Calculated properties

Within GGA-PBEsol, the band of the Si-O stretch of O bonded to Hf and Si (mixed with the Hf-O stretch of O bonded to Hf and Si; one mode per cell) at the reacting site before the step Hf-O-H* + ZnEt2 → Hf-O-ZnEt* + C2H6 (earlier: HfCl4 binds at O-H and loses Cl as HCl, then H2O replaces the grafted group's Cl with OH, releasing HCl (three times)) on alpha-cristobalite SiO2 (101) surface carrying 4.9 × 10¹⁴ single silanols/cm² (slab model with a cell area of 1.6 nm²) (remark: such values missed their lab check in r2SCAN+rVV10) is found to have a harmonic wavenumber of 1036 cm-1.